| crystal | space group | case | functional | remark | ⁹¹Zr Fermi contact term A_iso [MHz] |
|---|---|---|---|---|---|
| HfZrO4 | Pc | Ga on Hf's site next to Y on Hf's site, polar orthorhombic phase, Hf and Zr in alternate (001) planes, charge -1, spin 1/2, about C1 symmetry, nucleus: Zr with 7 O at 2.02 to 2.27 Å, 2.27 Å from the atom with the most spin | r2SCAN on HSE06 geometries | a lower, rearranged state exists; the isotropic part is numerically unsure by about 3 MHz; the isotropic part lacks core polarization; in a test radical the isotropic part was over 25% off the all-electron value | 5.39 |
| baddeleyite (ZrO2) | - | defect pair of chlorine substituting for oxygen and magnesium substituting for zirconium, charge 0, spin 1/2, on the O site with 3 Zr at a mean 2.09 Å, about C1 symmetry, nucleus: Zr with 7 O at 2.05 to 2.33 Å, 2.15 Å from the atom with the most spin | r2SCAN on HSE06 geometries | this charge is never the stable one; the isotropic part is numerically unsure by about 3 MHz; the isotropic part lacks core polarization; in a test radical the isotropic part was over 25% off the all-electron value | 10.1 |
| zircon (ZrSiO4) | - | defect pair of nitrogen substituting for oxygen and nitrogen substituting for oxygen, charge -1, spin 1/2, about C1 symmetry, nucleus: Zr with 2 N at 2.04 to 2.26 Å and 6 O at 2.17 to 2.38 Å, 2.26 Å from the atom with the most spin | r2SCAN on HSE06 geometries | this charge is never the stable one; the isotropic part is numerically unsure by about 3 MHz; the isotropic part lacks core polarization; in a test radical the isotropic part was over 25% off the all-electron value | 9.45 |
| c-In2O3 | - | defect pair of zirconium substituting for indium and fluorine at an interstitial site, charge +1, spin 1/2, on the In site with 6 O at a mean 2.19 Å, about C1 symmetry, nucleus: Zr with 6 O at 2.08 to 2.19 Å and 1 F at 2.09 Å, part of the defect, 2.14 Å from the atom with the most spin | DD-PBE0 on HSE06 geometries | a lower, rearranged state exists; the isotropic part is numerically unsure by about 3 MHz; the isotropic part lacks core polarization | 8.71 |
| wurtzite AlN | P6_3mc, hexagonal | defect pair of beryllium substituting for aluminum and zirconium substituting for aluminum, charge +1, spin 1/2, about C1 symmetry, nucleus: Zr with 5 N at 2.02 to 2.90 Å, part of the defect, 3.79 Å from the atom with the most spin | PBEsol on HSE06 geometries | the isotropic part is numerically unsure by about 3 MHz; the isotropic part lacks core polarization | 0.67 |